Computed values

compound, symmetry, case, functional, remark, result
Pd2AuGa2, "P4/mbm, No. 127", "Cd(Au) defect, 1 in 6", GGA-PBEsol, doubtful, N(E) within ~0.4 eV of E_F 0.272 states/eV per atom
Hf3Ti2C2N3, "R-3m, No. 166", "neutral Ti(Hf) defect (next to 6 N), 40-atom cell", r2SCAN+SOC, -, N(E) within ~0.4 eV of E_F 0.302 states/eV per atom
SrIrRh2Ga4, "R-3m, No. 166", "neutral V(Ir) defect, 32-atom cell", BEEF-vdW, -, N(E) within ~0.4 eV of E_F 0.405 states/eV per atom
Zr2Ti2Cr3N7, "R3m, No. 160", "S(N) defect (site 4 of 7), 14.3% S", GGA-PBEsol, -, N(E) within ~0.4 eV of E_F 0.441 states/eV per atom; spin polarization P close to the Fermi level 6.82 %; total spin magnetic moment of the cell 5.985 μ_B; maximum atom-resolved spin moment 2.334 μ_B
Hf2Ru6B, "Fm-3m, No. 225", "C(B) defect, 1 in 4", GGA-PBEsol, -, N(E) within ~0.4 eV of E_F 1.095 states/eV per atom
Y2NiAl4Si2, "C2/m, No. 12", -, HSE06, -, N(E) within ~0.4 eV of E_F 0.269 states/eV per atom
NbIr8, "I4/mmm, No. 139", "neutral V(Ir) defect (next to 11 Ir and 1 Nb), 27-atom cell", HSEsol, -, N(E) within ~0.4 eV of E_F 0.704 states/eV per atom
Ag2CuZn3, Cmmm, -, HSE06, -, N(E) within ~0.4 eV of E_F 0.207 states/eV per atom
L12 TiAl3, Pm-3m, "W substituting for Ti, 25% W", GGA-PBEsol, -, N(E) within ~0.4 eV of E_F 0.652 states/eV per atom
Au6Ag, "P4/mmm, No. 123", -, vdW-DF3-opt2, -, N(E) within ~0.4 eV of E_F 0.253 states/eV per atom
La2ScGe2, "P4/mbm, No. 127", "neutral La(i) defect, 30-atom cell", vdW-DF3-opt2, -, N(E) within ~0.4 eV of E_F 0.913 states/eV per atom
Hf4ZnGa, "P4/mcc, No. 124", "Cd(Ga) defect, 1 in 4", r2SCAN+SOC, -, N(E) within ~0.4 eV of E_F 0.953 states/eV per atom